Simulation summary

We ran r2SCAN-D4//ωB97X-D3(BJ) on the gas-phase dissociative electron attachment e⁻ + InMe(NHtBu) → In(NHtBu) + CH3⁻ (remark: not checked against measurements) and found that its 0 K thermochemical threshold energy is 0.87 eV.
When the gas-phase dissociative ionization e⁻ + BMe2(iPr) → BMe2⁺ + iPr + 2 e⁻ is calculated with PBE0-D3(BJ)//ωB97X-D3(BJ) (remark: not checked against measurements), the 0 K thermochemical threshold energy is 9.96 eV.
When the gas-phase ion-pair process e⁻ + MgI(NH2) → MgI⁺ + NH2⁻ + e⁻ is calculated with B2GP-PLYP-D3(BJ)//ωB97X-D3(BJ) (remark: not checked against measurements), the 0 K thermochemical threshold energy is 10.24 eV.
When the gas-phase dissociative ionization e⁻ + NbO → Nb⁺ + O + 2 e⁻ is calculated with r2SCAN-D4//ωB97X-D3(BJ) (remark: not checked against measurements; an atom's spin-orbit lowering may be too small), the 0 K thermochemical threshold energy is 14.60 eV.
When the gas-phase dissociative electron attachment e⁻ + ZnEt(OSiH3) → Zn(OSiH3)⁻ + C2H5 is calculated with B2GP-PLYP-D3(BJ)//ωB97X-D3(BJ) (remark: not checked against measurements), the 0 K thermochemical threshold energy is 0.92 eV.
When the SbBr⁺ + Br + 2e⁻ channel in electron ionization of gaseous SbBr2 is calculated with ωB97M-V//ωB97X-D3(BJ) (remark: not checked against measurements), the 0 K thermochemical threshold energy is 10.80 eV.
When the gas-phase dissociative electron attachment e⁻ + GeH2(NMe2) → GeH2⁻ + NMe2 is calculated with PBE0-D3(BJ)//ωB97X-D3(BJ) (remark: not checked against measurements), the 0 K thermochemical threshold energy is 0.97 eV.
We ran PBE0-D3(BJ)//ωB97X-D3(BJ) on the gas-phase dissociative ionization e⁻ + InEt2(hmds) → InEt2⁺ + hmds + 2 e⁻ (hmds: bis(trimethylsilyl)amido) (remark: not checked against measurements) and found that its 0 K thermochemical threshold energy is 9.15 eV.
We ran PBE0-D3(BJ)//ωB97X-D3(BJ) on the gas-phase dissociative electron attachment e⁻ + MoF4Cl2 → MoF4Cl⁻ + Cl (remark: not checked against measurements) and found that its 0 K thermochemical threshold energy is -1.70 eV.
We ran PBE0-D3(BJ)//ωB97X-D3(BJ) on the gas-phase reaction e + (InCl3)2 → InCl3⁺ + InCl3 + 2e (dissociative ionisation) (remark: not checked against measurements) and found that its 0 K thermochemical threshold energy is 12.10 eV.
When the gas-phase DEA reaction SbHCl + e⁻ → SbH⁻ + Cl is calculated with B2GP-PLYP-D3(BJ)//ωB97X-D3(BJ) (remark: not checked against measurements), the 0 K thermochemical threshold energy is 1.92 eV.
When the gas-phase dissociative ionization e⁻ + CuS → Cu⁺ + S + 2 e⁻ is calculated with B2GP-PLYP-D3(BJ)//ωB97X-D3(BJ) (remark: not checked against measurements), the 0 K thermochemical threshold energy is 10.64 eV.
When the gas-phase dissociative ionization e⁻ + GeMeI2 → GeMeI + I⁺ + 2 e⁻ is calculated with ωB97M-V//ωB97X-D3(BJ) (remark: not checked against measurements), the 0 K thermochemical threshold energy is 11.67 eV.
We ran B2GP-PLYP-D3(BJ)//ωB97X-D3(BJ) on the electron-impact fragmentation of FeH(CO)3 gas into the anion FeH(CO)2⁻ and the cation CO⁺ (remark: not checked against measurements; the double hybrid and the other functionals disagree) and found that its 0 K thermochemical threshold energy is 14.91 eV.
We ran ωB97M-V//ωB97X-D3(BJ) on the gas-phase DEA pathway of SnF4(C2H4) with SnF4⁻ as the ionic fragment and C2H4 as the neutral fragment (remark: not checked against measurements) and found that its 0 K thermochemical threshold energy is -2.11 eV.
When the gas-phase dissociative ionization e⁻ + SnH3(NEt2) → SnH3⁺ + NEt2 + 2 e⁻ is calculated with B2GP-PLYP-D3(BJ)//ωB97X-D3(BJ) (remark: not checked against measurements), the 0 K thermochemical threshold energy is 10.14 eV.
When the gas-phase dissociative electron attachment e⁻ + MoCl2Br3 → MoClBr3 + Cl⁻ is calculated with CCSD(T)//ωB97X-D3(BJ) (remark: not checked against measurements; some of this molecule's thresholds have a large triples correction), the 0 K thermochemical threshold energy is -1.68 eV.
We ran B2GP-PLYP-D3(BJ)//ωB97X-D3(BJ) on the gas-phase dissociative ionization e⁻ + RhCp(C2H4)2 → Rh(C2H4)2⁺ + Cp + 2 e⁻ (remark: not checked against measurements; a ground state's spin is unsure) and found that its 0 K thermochemical threshold energy is 10.67 eV.
We ran r2SCAN-D4//ωB97X-D3(BJ) on the gas-phase ion-pair formation e⁻ + Hf(OiPr)4 → Hf(OiPr)3⁺ + OiPr⁻ + e⁻ (remark: not checked against measurements) and found that its 0 K thermochemical threshold energy is 8.99 eV.
When the gas-phase dissociative electron attachment e⁻ + SiMe3(CF3) → SiMe2(CF3)⁻ + CH3 is calculated with B2GP-PLYP-D3(BJ)//ωB97X-D3(BJ) (remark: not checked against measurements), the 0 K thermochemical threshold energy is 2.28 eV.
We ran PBE0-D3(BJ)//ωB97X-D3(BJ) on the gas-phase ion-pair formation e⁻ + WOCl4(SMe2) → WOCl4⁻ + Me2S⁺ + e⁻ (remark: not checked against measurements) and found that its 0 K thermochemical threshold energy is 5.62 eV.
When the gas-phase dissociative electron attachment e⁻ + SnCl2(NH2)2 → SnCl(NH2)2⁻ + Cl is calculated with B2GP-PLYP-D3(BJ)//ωB97X-D3(BJ) (remark: not checked against measurements), the 0 K thermochemical threshold energy is 0.95 eV.
We ran ωB97M-V//ωB97X-D3(BJ) on the gas-phase dissociative ionization e⁻ + NiHCl → NiH⁺ + Cl + 2 e⁻ (remark: not checked against measurements) and found that its 0 K thermochemical threshold energy is 11.96 eV.
We ran ωB97M-V//ωB97X-D3(BJ) on the reaction SiF(NCO)(g) + e⁻ → SiF⁺(g) + NCO(g) + 2e⁻ (remark: not checked against measurements) and found that its 0 K thermochemical threshold energy is 12.13 eV.
When the reaction SiF3(NCO)(g) + e⁻ → SiF3⁺(g) + NCO(g) + 2e⁻ is calculated with r2SCAN-D4//ωB97X-D3(BJ) (remark: not checked against measurements), the 0 K thermochemical threshold energy is 14.52 eV.
When the gas-phase ion-pair formation e⁻ + Si(CH2tBu)Cl3 → Si(CH2tBu)Cl2⁺ + Cl⁻ + e⁻ is calculated with B2GP-PLYP-D3(BJ)//ωB97X-D3(BJ) (remark: not checked against measurements), the 0 K thermochemical threshold energy is 8.01 eV.
We ran PBE0-D3(BJ)//ωB97X-D3(BJ) on the OH⁺ + InCl2 + 2e⁻ fragmentation channel of gas-phase InCl2(OH) under electron impact (remark: not checked against measurements) and found that its 0 K thermochemical threshold energy is 16.26 eV.
When the dissociative attachment process e + OsO2 → O⁻ + OsO in the gas phase is calculated with CCSD(T)//ωB97X-D3(BJ) (remark: not checked against measurements; some of this molecule's thresholds have a large triples correction; a ground state's spin is unsure; lacks the spin-orbit correction), the 0 K thermochemical threshold energy is 5.09 eV.
We ran ωB97M-V//ωB97X-D3(BJ) on the gas-phase dissociative ionization e⁻ + Si(tBu)Cl2 → SiCl2 + tBu⁺ + 2 e⁻ (remark: not checked against measurements; unsure, as CCSD(T) disagrees) and found that its 0 K thermochemical threshold energy is 8.17 eV.
We ran PBE0-D3(BJ)//ωB97X-D3(BJ) on the reaction TaO(OH)2(g) + e⁻ → TaO(OH)⁺(g) + OH(g) + 2e⁻ (remark: not checked against measurements) and found that its 0 K thermochemical threshold energy is 13.00 eV.
We ran PBE0-D3(BJ)//ωB97X-D3(BJ) on the gas-phase dissociative ionization e⁻ + BH2(NH2) → BH2⁺ + NH2 + 2 e⁻ (remark: not checked against measurements) and found that its 0 K thermochemical threshold energy is 14.38 eV.
When the gas-phase dissociative electron attachment e⁻ + TiHF3 → TiHF2⁻ + F is calculated with B2GP-PLYP-D3(BJ)//ωB97X-D3(BJ) (remark: not checked against measurements), the 0 K thermochemical threshold energy is 4.87 eV.